First-principles data

We ran rVV10 on Ni₃Se₄O₂ (R3) and found that its near-Fermi-level density of states (DOS, window half-width ≈ 0.4 eV) is 0.669 states/eV per atom, its G_VRH is 14.71 GPa, its aggregate Young's modulus Y (VRH) is 41.53 GPa, its max. Γ phonon freq. (computed cell) is 628.9 cm-1 and its ν_H is 0.412.